Computed values

Compound  Symmetry  System  Functional  Remark  Result
ZnN6  #5  point defect P(Zn), x_P = 12.5%  DFT-LDA  -  net magnetic moment of the simulation cell (spin only) 1 μ_B; maximum atom-resolved spin moment 0.277 μ_B
MnSbS2Cl  Pnma  Se substituting for S (5-fold site), 1 in 16  DFT (PBEsol)  not the ground state  net magnetic moment of the simulation cell (spin only) 40 μ_B; maximum atom-resolved spin moment 4.313 μ_B
CrHfCN  #8  point defect Fe(Cr), 1 in every 8 substituted  r2SCAN meta-GGA  doubtful  net magnetic moment of the simulation cell (spin only) 2 μ_B; maximum atom-resolved spin moment 2.396 μ_B
Ag2HgO4  #88  point defect Cd(Ag), 1 in every 8 substituted  r²SCAN+D4  -  net magnetic moment of the simulation cell (spin only) 1 μ_B; maximum atom-resolved spin moment 0.201 μ_B
wolframite-type InVO4  -  point defect Zn(V), 1 in every 4 substituted  PBEsol+U  -  net magnetic moment of the simulation cell (spin only) 0.999 μ_B; maximum atom-resolved spin moment 0.638 μ_B
orthorhombic Ba2SiO4  #62  point defect Bi(Si), 1 in every 4 substituted  r²SCAN-L  -  net magnetic moment of the simulation cell (spin only) 1 μ_B; maximum atom-resolved spin moment 0.277 μ_B
LiMnO2  #70  point defect Pb(Li), 1 in every 8 substituted  PBEsol+U  -  net magnetic moment of the simulation cell (spin only) 1 μ_B; maximum atom-resolved spin moment 3.826 μ_B
Sr2LaFe3O9  #164  point defect Ru(Fe) (site 1 of 2), 1 in every 9 substituted  HISS  -  net magnetic moment of the simulation cell (spin only) 39 μ_B; maximum atom-resolved spin moment 3.977 μ_B
GdFeO3-type YVO3  -  point defect Cl(O) (5-fold site), 1 in every 24 substituted  r²SCAN+rVV10  -  net magnetic moment of the simulation cell (spin only) 17 μ_B; maximum atom-resolved spin moment 1.851 μ_B
ordered W0.25Mo0.75S1.5Te0.5  #6  point defect Fe(Mo) (site 1 of 3), 1 in every 6 substituted  mBEEF  -  net magnetic moment of the simulation cell (spin only) 2 μ_B; maximum atom-resolved spin moment 2.487 μ_B
CsNa2Bi  #166  neutral point defect v(Bi), 32-atom supercell  r²SCAN+rVV10  doubtful  net magnetic moment of the simulation cell (spin only) 0.926 μ_B
ZrNb3O6  #148  vanadium incorporated on the zirconium sublattice, 1 in every 4 substituted  r²SCAN+D3(BJ)  doubtful: the moment doesn't fit the electron count, so bands are partly filled on this k-mesh  net magnetic moment of the simulation cell (spin only) 1.222 μ_B; maximum atom-resolved spin moment 1.509 μ_B